Computed values

4H-silicon carbide, F–Mg defect pair (F_i–Mg_Si), 4H polytype, charge +1, spin 1, on the quasi-cubic site of Si, about Cs symmetry, nucleus: Si with 4 C at 1.85 to 1.89 Å, 1.85 Å from the atom with the most spin, mean of 2 alike, the higher in isotropic coupling's size of 2 such by DD-PBE0 on HSE06 geometries → spin density integrated over the atom's Voronoi cell 0.002 electrons
ZrSiO4 (zirconium silicate) [I41/amd, no. 141], Al–Al defect pair (AlSi–AlSi), charge -1, spin 1/2, about Cs symmetry, nucleus: Al with 4 O at 1.70 to 1.81 Å, part of the defect, 1.81 Å from the atom with the most spin by r²SCAN on HSE06 geometries (remark: this charge is never the stable one) → spin density integrated over the atom's Voronoi cell -0.008 electrons
m-hafnium oxide, Cu–N defect pair (Cu_i–N_O), charge +1, spin 1/2, on the O site with 3 Hf at a mean 2.08 Å, about C1 symmetry, nucleus: Hf with 7 O at 2.04 to 2.23 Å and 1 Cu at 2.54 Å, 2.54 Å from the atom with the most spin by r²SCAN on HSE06 geometries → spin density integrated over the atom's Voronoi cell -0.005 electrons
3C-gallium phosphide, substitutional Ta impurity at the Ga site (TaGa), charge 0, spin 1, about Td symmetry, nucleus: Ga with 4 P at 2.36 Å, 7.72 Å from the atom with the most spin, mean of 12 alike by PBEsol on HSE06 geometries → spin density integrated over the atom's Voronoi cell 0.002 electrons
corundum (alumina), Zr–Hf defect pair (ZrAl–HfAl), charge +1, spin 1/2, about C3 symmetry, nucleus: Zr with 6 O at 2.02 to 2.18 Å, part of the defect and with the most spin by HSE06 hybrid DFT → spin density integrated over the atom's Voronoi cell 0.442 electrons, s-projected spin magnetization within the atom's PAW sphere 0.038 electrons, p contribution to the site's PAW-sphere spin magnetisation -0.002 electrons, d-orbital spin population in the atom's PAW sphere 0.339 electrons, f component of the site's PAW-sphere spin magnetisation 0.002 electrons
tetragonal SrTiO3 [I4/mcm], Co on Ti's site, charge +1, spin 1, about C1 symmetry, nucleus: Co with 6 O at 1.75 to 1.99 Å, part of the defect and with the most spin by HSE06 hybrid DFT (remark: a lower, rearranged state exists; some of the distortion may be the host's own) → spin density integrated over the atom's Voronoi cell 1.786 electrons, s-projected spin magnetization within the atom's PAW sphere 0.009 electrons, p contribution to the site's PAW-sphere spin magnetisation 0.011 electrons, d-orbital spin population in the atom's PAW sphere 1.732 electrons
zinc-blende GaAs [F-43m], Sn on Ga's site next to a vacancy of As, charge +1, spin 1/2, about Cs symmetry, nucleus: Ga with 4 As at 2.45 to 2.46 Å, 4.13 Å from the atom with the most spin, mean of 2 alike by DD-PBE0 on HSE06 geometries (remark: this charge is never the stable one) → spin density integrated over the atom's Voronoi cell 0.025 electrons
HfSiO4 [I41/amd], Mn on Hf's site, charge 0, spin 3/2, about C2v symmetry, nucleus: Si with 4 O at 1.63 to 1.64 Å, 3.68 Å from the atom with the most spin, mean of 2 alike by HSE06 hybrid DFT → spin density integrated over the atom's Voronoi cell 0.003 electrons, s-projected spin magnetization within the atom's PAW sphere 0.001 electrons, p contribution to the site's PAW-sphere spin magnetisation 0.001 electrons
2H-aluminum nitride, Hf–Ge defect pair (HfAl–GeAl), charge -1, spin 1/2, about Cs symmetry, nucleus: Hf with 4 N at 2.00 to 2.23 Å and 1 Ge at 2.59 Å, part of the defect and with the most spin by r²SCAN on HSE06 geometries → spin density integrated over the atom's Voronoi cell 0.367 electrons
ordered Hf0.5Zr0.5O2 [Pc, no. 7], W–N defect pair (WHf–NO), polar orthorhombic phase, Hf and Zr in alternate (001) planes, charge -1, spin 1, on the O site with 2 Hf and 2 Zr at a mean 2.19 Å, about C1 symmetry, nucleus: Hf with 7 O at 2.05 to 2.27 Å, 3.53 Å from the atom with the most spin by HSE06 hybrid DFT → spin density integrated over the atom's Voronoi cell 0.003 electrons, d-orbital spin population in the atom's PAW sphere 0.002 electrons
zinc blende indium phosphide [F-43m, no. 216], P–P defect pair (PIn–PIn), charge +1, spin 1/2, about C1 symmetry, nucleus: P with 3 P at 2.24 to 2.27 Å, part of the defect, 5.02 Å from the atom with the most spin by PBEsol on HSE06 geometries (remark: this charge is never the stable one) → spin density integrated over the atom's Voronoi cell 0.006 electrons
bixbyite In2O3 [Ia-3], Hf on In's site next to a vacancy of In, charge -1, spin 1/2, on the In site with 6 O at a mean 2.18 Å and the In site with 6 O at a mean 2.19 Å, about C1 symmetry, nucleus: Hf with 6 O at 1.97 to 2.24 Å, part of the defect, 5.39 Å from the atom with the most spin by DD-PBE0 on HSE06 geometries (remark: this charge is never the stable one) → spin density integrated over the atom's Voronoi cell 0.000 electrons
hexagonal gallium nitride, F–In defect pair (F_i–In_Ga), charge 0, spin 1/2, about C1 symmetry, nucleus: In with 4 N at 2.12 to 2.14 Å, part of the defect, 3.44 Å from the atom with the most spin by DD-PBE0 on HSE06 geometries (remark: this charge is never the stable one) → spin density integrated over the atom's Voronoi cell 0.000 electrons
diamond (carbon), S on a lattice site (SC), charge -1, spin 1/2, about C2v symmetry, nucleus: C with 4 C at 1.52 to 1.55 Å, 2.54 Å from the atom with the most spin, mean of 2 alike by r²SCAN on HSE06 geometries (remark: probably depends on the cell's size) → spin density integrated over the atom's Voronoi cell 0.009 electrons
anatase titanium dioxide [I41/amd, no. 141], N–N defect pair (NO–NO), charge +1, spin 1/2, about Cs symmetry, nucleus: Ti with 5 O at 1.93 to 2.01 Å and 1 N at 2.05 Å, 2.05 Å from the atom with the most spin by DD-PBE0 on HSE06 geometries (remark: this charge is never the stable one) → spin density integrated over the atom's Voronoi cell 0.150 electrons
zinc blende Si0.5Ge0.5, substitutional Y impurity at the Si site (YSi), an ordered alloy, charge 0, spin 1/2, about Cs symmetry, nucleus: Ge with 4 Si at 2.39 to 2.42 Å, 3.19 Å from the atom with the most spin, mean of 2 alike by DD-PBE0 on HSE06 geometries (remark: sensitive to the k-mesh) → spin density integrated over the atom's Voronoi cell 0.019 electrons